Calculated properties

Task: estimate the r²SCAN result for rhombohedral GeTe in R3m (polar rhombohedral structure, in tension along [10-10], other stresses relaxed) (remark: past the peak, where the crystal may have given way).
Answer: bond distance r_Ge–Te (bond with the largest elongation, ε_tensile = 2.5%) 2.910 Å